{"compound": "O2 V1", "space_group": "I4₁/amd", "method": "r2SCAN+U", "ρ_calc [g cm⁻³]": 4.19, "energy above the lowest-energy combination of other phases [meV atom⁻¹]": 63, "experiment": "O2 V1 (P21/c): density = 4.65 g/cm³ (specific gravity)"}
{"compound": "N1 Ni1 Ti5", "space_group": "P4/nmm", "method": "r²SCAN", "mean atomic volume [Å³/atom]": 13.9}
{"compound": "Mg3 O6 Te1", "space_group": "R3̄", "method": "r²SCAN", "mean atomic volume [Å³/atom]": 11.0}
{"compound": "Bi1 O1 Y1", "space_group": "I4/mmm", "method": "r2SCAN+rVV10", "formation energy from the elements [eV atom⁻¹]": -2.44}
{"compound": "CaAl2HfO6", "space_group": "I41/a", "method": "r²SCAN", "magnetic moment [Bohr magnetons per atom]": 0.00}
{"compound": "As1 C3 Sb5", "space_group": "P3̄", "method": "r2SCAN+rVV10", "mean atomic volume [Å³/atom]": 22.6}
{"compound": "ZnTiSb2O6", "space_group": "P21/c", "method": "r2SCAN+rVV10", "magnetic moment [Bohr magnetons per atom]": 0.00}
{"compound": "N5 Ti4 Y1", "space_group": "R3̄m", "method": "r²SCAN", "magnetic moment [Bohr magnetons per atom]": 0.00}
{"compound": "Pr2 Pt3 Rh1", "space_group": "P6₃/mmc", "method": "r²SCAN", "partial density of platinum d states at the Fermi energy [per eV per Pt atom]": 0.44}
{"compound": "Cu1 Mn4", "space_group": "I4/mmm", "method": "r²SCAN", "incompressibility [GPa]": 92}
{"compound": "Fe2 O7 Si2", "space_group": "Aea2", "method": "r2SCAN+U", "shear elastic modulus [GPa]": 20, "Young's modulus E [GPa]": 52}
{"compound": "As2O3", "space_group": "P-421c", "method": "HSE06+D3", "magnetic moment [Bohr magnetons per atom]": 0.00}
{"compound": "Ag5 Au3 Si2", "space_group": "Pmma", "method": "r²SCAN", "mean atomic volume [Å³/atom]": 18.0}
{"compound": "C2 Cr1 Ge2 Mn4 V1", "space_group": "Amm2", "method": "r²SCAN", "incompressibility [GPa]": 146}
{"compound": "B1 AgCl", "method": "r2SCAN+rVV10", "calculated minimum vertical gap between the valence and conduction bands [eV]": 3.60, "experiment": "smallest direct gap = 5.15 eV"}
{"compound": "Ge1 Si1", "space_group": "P3₁12", "system": "without spin polarization", "method": "r²SCAN", "ρ_calc [g cm⁻³]": 3.62, "E_coh [eV atom⁻¹]": 4.21}